Calculated properties

According to r2SCAN-D4//ωB97X-D3(BJ), an intermediate of the gas-phase protolysis PtF6 + HI → PtF5I + HF (triplet, whose only reacting bonds are the old Pt-F and the new H-F) (remark: not checked against measurements; strong spin-orbit coupling is left out) has an enthalpy minus the summed enthalpies of the isolated reactants, all at 298 K of -149.8 kJ mol⁻¹. At the r2SCAN+rVV10 level, the reaction O-H* + O-Cu(dmap)* → (O)2Cu* + Hdmap (later ligand exchange; following O-H* + Cu(dmap)2 → O-Cu(dmap)* + Hdmap; the grafted Cu is bonded to one O of the surface; dmap = 1-dimethylamino-2-propoxo) on amorphous SiO2 with 4.1 OH/nm² (1.45 nm² cell) (remark: may be largely strain; one patch of a glass that a learned potential made) shows a bond distance of the new Cu-O bond in the product state of 1.75 Å. At the r2SCAN+rVV10 level, the ligand transfer F* + BCl3 → Cl* + BFCl2, which hands Cl to a top Sn atom (originally bonded to 6 F; already with 1 Cl in place of as many F) on SnF4(001) (1.65 nm² cell) shows a ZPE correction to the activation energy from the adsorbed state of 0.01 eV, a zero-point energy correction to the transition-state energy, relative to the separated reactants of 0.03 eV and a change in zero-point energy on adsorption, before reaction of 0.01 eV. According to PBEsol ΔSCF on r2SCAN+rVV10 geometries, a surface Hf atom (bonded to 5 O and N, and to C of the adsorbate; 1.3 Å below the adsorbate-free surface's top heavy atom) beside intact adsorbed CO on aminated m-HfO2(001) (3.8 μ-NH2 nm⁻², 3.8 μ-OH nm⁻²) (coverage 0.95 per nm²) (remark: its lab check passed, but had no case like this; the surface is metastable, as it has a lower form; less sure for a transition metal in a compound) has a Hf 4f7/2 binding energy shift relative to the substrate peak of -0.16 eV. According to r2SCAN+rVV10, the band of the antisymmetric Mo-N stretch of NH bonded to three Mo (the lower in wavenumber of 2 such; one mode per cell) at the reacting site after the step NH2* → NH* + H* (earlier: NH2 is adsorbed alone) on adsorbate-free Mo(110) (1.1 nm² cell) (remark: not checked against measurements; the product may have lower forms) has an IR intensity per cell from the dynamic dipole normal to the surface of 0.0 km/mol. According to harmonic transition-state theory on rev-vdW-DF2, the elementary step HCOOH* → CHOH* + O* on O-covered Ru(10-15) with 8.9 preadsorbed O atoms per nm² (1.35 nm² cell) (remark: this method missed its lab check on clean surfaces' barriers; the layer rearranges into a higher form than its reference, and a lower one may exist; the barrier may be too high, as the path starts above the reactants' lowest state; the search may have missed a lower arrangement of the layer) has a log10 of the reverse reaction rate per site in s⁻¹ at unit coverages and 300 °C of 6.3. At the r2SCAN meta-GGA level, a Zn atom (with a share of the trapped electrons; neighbours O at 1.95, 2.02 and 2.10 Å; nearest metal In at 2.69 Å; 1.61 Å from the defect) at an O vacancy (charge 0; the missing O was bonded to 2 In and 2 Zn; nearest metals Zn at 1.6 Å, In at 1.9 Å, In at 2.4 Å, Zn at 2.6 Å and Ga at 3.3 Å) in amorphous multicomponent oxide with In, Ga and Zn cations in a mole ratio of 1:1:2 (remark: a learned potential made the glass) shows an increase in s-electron count within the atomic sphere relative to the same atom without the defect of 0.05. According to HSE06 hybrid DFT, Ag at the B position in c-BN (remark: less sure for a partly filled d or f shell; the host's gap may be too narrow) has a charge-state transition level (1-/2-) referenced to the VBM of 3.61 eV and a charge-state transition level (1-/2-) under the CBM of 2.18 eV. According to harmonic transition-state theory on RPBE//rev-vdW-DF2, the reaction Si(CH3)3(OCH(CH2N(CH3)2)(CH3))* → Si(CH3)2(OCH(CH2N(CH3)2)(CH3))* + CH3* on Cu(111) has a log10 of the reverse reaction rate per site in s⁻¹ at unit coverages and 300 °C of -0.9 and a log₁₀ of the surface reaction probability per collision from the gas phase at 300 °C of -36.1. At the rev-vdW-DF2 level, Al(CH3CH(CH2)CH3)(dmap) adsorbed on Al/Cu-terminated η2-CuAl(001) (axes b < c < a) (dmap: 1-dimethylamino-2-propoxide) (remark: this method missed its lab check) shows a formation energy referenced to solid Al and gas-phase CH4, H2O, NH3 and H2 of 3.80 eV. According to r2SCAN meta-GGA, a Ga atom (bonded to 5 O; 3.97 Å from the defect) at interstitial H (charge +1; as a hydroxyl; nearest metals Ga at 2.4 Å, In at 2.5 Å, In at 2.8 Å, In at 2.9 Å and In at 3.0 Å) in amorphous multicomponent oxide with In, Ga and Zn cations in a mole ratio of 3:2:1 (remark: such values missed their lab check; a learned potential made the glass) has a ⁷¹Ga C_Q of 15.6 MHz and an EFG asymmetry parameter η of 0.15. At the r2SCAN+rVV10//rev-vdW-DF2 level, the reaction Ir(acac)3(g) + 5/4 CH3OH(g) → Ir(s) + 4 CH3CHO(g) + 5/2 C2H4(g) + 13/4 CO(g) (acac: acetylacetonate) (remark: this method missed its lab check, putting depositions too far uphill) shows an electronic reaction energy ΔEr of 7.08 eV, a reaction free energy ΔG(T = 200 °C, pi = 1 bar for each gas) of 0.25 eV, a reaction free energy ΔG(T = 300 °C, pi = 1 bar for each gas) of -1.01 eV and a reaction free energy ΔG(T = 400 °C, pi = 1 bar for each gas) of -2.27 eV. According to r2SCAN+rVV10, an adatom of Ga on free-standing monolayer 2H-MoTe2 (remark: such values missed their lab check) has a charge-state transition level (1+/0) referenced to the VBM of 0.82 eV, a charge-state transition level (1+/0) under the CBM of 0.36 eV, an ε(+1/0) vs. vacuum of -4.26 eV, a charge-state transition level (0/1-) referenced to the VBM of 1.36 eV, a charge-state transition level (0/1-) under the CBM of -0.18 eV and an ε(0/-1) vs. vacuum of -3.72 eV. According to rev-vdW-DF2, CO adsorbed on Ni/Si-terminated NiSi(111) precovered with 8.6 CO per nm² (1.16 nm² cell) (remark: the layer rearranges into a higher form than its reference, and a lower one may exist) has a Bader charge on the adsorbate (net) of -0.91 e, a work function shift upon adsorption of 0.21 eV and a highest-frequency harmonic mode of the adsorbate of 1751 1/cm. At the DFT (PBEsol) level, a cluster of 2 Au atoms on W(110) precovered with 0.5 ML of O at threefold sites in a (2×1) pattern (lowest form found, unreacted with the surface) (remark: the same calculation in r2SCAN+rVV10 missed its lab check) shows an average adatom–adatom binding energy per atom of the cluster, isolated-adatom reference (positive = attractive) of 0.10 eV, an energy to remove one atom from the cluster as an isolated adatom of 0.19 eV, an energy per atom relative to the bulk metal of 0.24 eV and a binding energy per atom relative to free atoms (positive = bound) of 3.49 eV. At the r2SCAN meta-GGA level, an O atom (bonded to 4 Zn at 1.92 to 1.99 Å) in non-crystalline In-Zn oxide of metal composition In:Zn = 1:2 (defect-free, quenched sample 5) (remark: such values missed their lab check; a learned potential made the glass) shows a NQCC C_Q for ¹⁷O of -2.38 MHz and an EFG asymmetry parameter η of 0.39.